First-principles data

At the DFT (r2SCAN) level, Si: silicon with 1 As added and 2 Si removed, structure 07a141 shows a relative energy (starting structure = 0) of -0.99 eV.